DFT results

| Formula | Symmetry | experiment | Method | Result |
|---|---|---|---|---|
| MgHf5TiNbCo7Sb8 | #160 | - | r²SCAN | density 9.46 g/cm³; cohesive energy 4.87 eV/atom; states at Fermi level 0.075 per eV per atom |
| IrGaSi6(10-10) surface | #148 | - | r²SCAN | surface energy 1.4 J/m² |
| Tm2BeB3C2 | Pmc21 | - | r²SCAN | density 7.86 g/cm³; energy above competing phases 42 meV/atom; states at Fermi level 0.20 per eV per atom |
| Cd2ZnO3 | #36 | - | HSE06+D3 | formation energy -1.2 eV per atom |
| Bi2TeS2 | #62 | - | r2SCAN with the gap of HSE06, with independent particles | film's extinction coefficient k at 365 nm 2.65; film's refractive index n at 365 nm 3.95 |
| Ag2CuO4 | #7 | - | Meep, on r2SCAN+U with the gap of HSE06 | wire-grid extinction ratio at 365 nm 32.4 dB; wire-grid transmittance at 365 nm 64 % |
| Ta4C3SCl | #160 | - | r²SCAN | computed band gap 0.0 eV |
| Sr2VWO6 | #225 | - | r²SCAN | density 6.84 g/cm³; cohesive energy 6.25 eV/atom |
| Ca3Al2Sb4 | #58 | - | HSE06 | volume 29 Å³ per atom |
| Hg8Mo3O13 | #13 | - | r2SCAN+rVV10 | density 8.63 g/cm³; energy above competing phases 26 meV/atom; cohesive energy 3.78 eV/atom |
| indium selenide bromide | #14 | - | HSE06+D3 | computed band gap 2.7 eV |
| MnZrF6·5H2O | #5 | - | PBEsol+U, of the electrons alone, at long wavelengths | birefringence 0.033; refractive index 1.542 |
| Ba3Y2Ge2Se4 | #166 | - | r2SCAN+rVV10 | formation energy -1.8 eV per atom |
| SrWON2 | #144 | - | HSE06 | computed least direct gap 2.07 eV |
| potassium ferrite | #61 | - | r2SCAN+U | bulk modulus 58 GPa |
| silicon nitride | #12 | Si3N4 (phase not stated): density = 3.1 g/cm³ (bulk); Si3N4 (α, P31c): cohesive energy = 3993.2 kJ/mol | r²SCAN | density 2.95 g/cm³; energy above competing phases 82 meV/atom; cohesive energy 5.94 eV/atom |